Calculated properties

Calculations on TiNiGe (space group P63mc) with DFT (r2SCAN) yield a crystallographic density Dx of 6.84 g/cc, a signed distance to the hull of all other phases (positive above) of 42 meV per atom and an E_coh of 5.11 eV per atom. When TiNiGe (NiTiSi type, Pnma) is measured, the density is 7.11 g/cm³ (293 K, X-ray density, X-ray diffraction).
Calculations on AgAlSiS4 (space group Pc, no. 7) with DFT (r2SCAN) yield a crystallographic density Dx of 3.23 g/cc, a signed distance to the hull of all other phases (positive above) of 17 meV per atom and an E_coh of 4.10 eV per atom.
Calculations on Li2HgO2 (space group I4/mmm, no. 139) with DFT (r2SCAN) yield a crystallographic density Dx of 7.09 g/cc and an E_coh of 3.22 eV per atom.
Calculations on LiMoO2 (space group P-1, no. 2) with DFT (r2SCAN) yield a crystallographic density Dx of 6.09 g/cc, a signed distance to the hull of all other phases (positive above) of -32 meV per atom and an E_coh of 5.33 eV per atom.
With r2SCAN+U, we obtain for Fe3TcO6 (space group P1) a crystallographic density Dx of 5.71 g/cc and a signed distance to the hull of all other phases (positive above) of 18 meV per atom.
Calculations on Pb4NdTe5 (space group R-3m, no. 166) with r2SCAN+rVV10 yield a crystallographic density Dx of 7.75 g/cc, a signed distance to the hull of all other phases (positive above) of 80 meV per atom and a DOS at the Fermi level of 0.43 per eV per atom.
With DFT (r2SCAN), we obtain for NaLuO2 (space group P63/mmc, no. 194) a crystallographic density Dx of 7.17 g/cc, a signed distance to the hull of all other phases (positive above) of 28 meV per atom and an E_coh of 5.78 eV per atom.
With DFT (PBE), we obtain for NaLi2AgS2 (space group Ibam, no. 72) a crystallographic density Dx of 3.00 g/cc, a signed distance to the hull of all other phases (positive above) of 1 meV per atom and an E_coh of 3.15 eV per atom.
With DFT (r2SCAN), we obtain for ZnCN2 (space group P63/mmc) a crystallographic density Dx of 4.13 g/cc, a signed distance to the hull of all other phases (positive above) of 62 meV per atom and an E_coh of 4.75 eV per atom.
With DFT (r2SCAN), we obtain for KMnN2 (space group Pnma, no. 62) a crystallographic density Dx of 3.40 g/cc, a signed distance to the hull of all other phases (positive above) of 50 meV per atom, an E_coh of 3.76 eV per atom and a DOS at the Fermi level of 0.32 per eV per atom.
Calculations on URe4B4 (space group P42/nmc, no. 137) with DFT (r2SCAN) yield a crystallographic density Dx of 15.80 g/cc, a signed distance to the hull of all other phases (positive above) of 188 meV per atom, an E_coh of 6.94 eV per atom and a DOS at the Fermi level of 0.57 per eV per atom.
With DFT (r2SCAN), we obtain for Hf3Ni2Ru3B2 (space group P2/m, no. 10) a crystallographic density Dx of 12.24 g/cc, an E_coh of 6.67 eV per atom and a DOS at the Fermi level of 0.36 per eV per atom.
With DFT (r2SCAN), we obtain for RbO3 (space group P21/c, no. 14) a crystallographic density Dx of 3.13 g/cc, a signed distance to the hull of all other phases (positive above) of 42 meV per atom and an E_coh of 2.98 eV per atom.
Calculations on Rb3SbS2F4 (space group P3m1, no. 156) with r2SCAN+rVV10 yield a crystallographic density Dx of 3.55 g/cc, a signed distance to the hull of all other phases (positive above) of 107 meV per atom and an E_coh of 3.61 eV per atom.
With DFT (PBE), we obtain for Sr2OI2 (space group Ibam) a crystallographic density Dx of 4.49 g/cc, a signed distance to the hull of all other phases (positive above) of -24 meV per atom and an E_coh of 3.95 eV per atom.
Calculations on MnCrI5 (space group C2/m, no. 12) with r2SCAN+U yield a crystallographic density Dx of 4.76 g/cc and a signed distance to the hull of all other phases (positive above) of 23 meV per atom.
With DFT (r2SCAN), we obtain for GdCr2Ge2 (space group I4/mmm, no. 139) a crystallographic density Dx of 7.37 g/cc, an E_coh of 4.25 eV per atom and a DOS at the Fermi level of 0.41 per eV per atom.
Calculations on MgPd2Al (space group Fm-3m, no. 225) (nonmagnetic calculation) with DFT (r2SCAN) yield a crystallographic density Dx of 7.40 g/cc, an E_coh of 4.21 eV per atom and a DOS at the Fermi level of 0.36 per eV per atom.
Calculations on Zr2Ga (space group I4/mcm, no. 140) with DFT (PBE) yield a crystallographic density Dx of 6.82 g/cc, a signed distance to the hull of all other phases (positive above) of -13 meV per atom, an E_coh of 5.48 eV per atom and a DOS at the Fermi level of 0.94 per eV per atom.
With r2SCAN+rVV10, we obtain for Tl5ScO4 (space group C2/m, no. 12) a crystallographic density Dx of 8.77 g/cc, a signed distance to the hull of all other phases (positive above) of 94 meV per atom and an E_coh of 4.13 eV per atom.
With r2SCAN+rVV10, we obtain for AgCu2TaSe4 (space group P-42m, no. 111) a crystallographic density Dx of 6.28 g/cc, a signed distance to the hull of all other phases (positive above) of 0 meV per atom and an E_coh of 4.35 eV per atom.
With r2SCAN+U, we obtain for CrNbF6 (space group P-1, no. 2) a crystallographic density Dx of 3.72 g/cc and a signed distance to the hull of all other phases (positive above) of 30 meV per atom.
With DFT (r2SCAN), we obtain for NaGdIn2Br6 (space group C2, no. 5) a crystallographic density Dx of 3.86 g/cc, a signed distance to the hull of all other phases (positive above) of 22 meV per atom and an E_coh of 3.28 eV per atom.
With DFT (PBE), we obtain for Au2CrO4 (space group I41/a) a crystallographic density Dx of 1.80 g/cc, a signed distance to the hull of all other phases (positive above) of 62 meV per atom and an E_coh of 4.14 eV per atom.
With DFT (r2SCAN), we obtain for LiYS2 (space group Cm) a crystallographic density Dx of 3.19 g/cc, a signed distance to the hull of all other phases (positive above) of 34 meV per atom and an E_coh of 4.99 eV per atom.
With DFT (r2SCAN), we obtain for NbOsSb (space group F-43m, no. 216) a crystallographic density Dx of 11.28 g/cc, a signed distance to the hull of all other phases (positive above) of -149 meV per atom and an E_coh of 6.09 eV per atom.
Calculations on LaGeBr (space group P-3m1, no. 164) with r2SCAN+rVV10 yield a crystallographic density Dx of 5.52 g/cc, a signed distance to the hull of all other phases (positive above) of 59 meV per atom, an E_coh of 4.73 eV per atom and a DOS at the Fermi level of 0.34 per eV per atom.
Calculations on VMo3O6 (space group Pc) with DFT (r2SCAN) yield a crystallographic density Dx of 6.83 g/cc, a signed distance to the hull of all other phases (positive above) of 57 meV per atom, an E_coh of 5.89 eV per atom and a DOS at the Fermi level of 0.05 per eV per atom.
Calculations on K2Ti2O3S2 (space group C2/m, no. 12) with r2SCAN+rVV10 yield a crystallographic density Dx of 2.79 g/cc, a signed distance to the hull of all other phases (positive above) of 37 meV per atom and an E_coh of 5.38 eV per atom.
Calculations on Cs4FeS5 (space group Cmmm, no. 65) with r2SCAN+rVV10 yield a crystallographic density Dx of 3.31 g/cc, a signed distance to the hull of all other phases (positive above) of 66 meV per atom and an E_coh of 3.42 eV per atom.
With r2SCAN+U, we obtain for farringtonite-type Co3(PO4)2 a crystallographic density Dx of 3.79 g/cc and a signed distance to the hull of all other phases (positive above) of -45 meV per atom. In the lab, Co3(PO4)2 (P21/c) shows a density of 3.8 g/cm³ (monoclinic).
With r2SCAN+rVV10, we obtain for Rb2CaH4 (space group I4/mmm, no. 139) a crystallographic density Dx of 2.46 g/cc, a signed distance to the hull of all other phases (positive above) of 7 meV per atom and an E_coh of 2.34 eV per atom.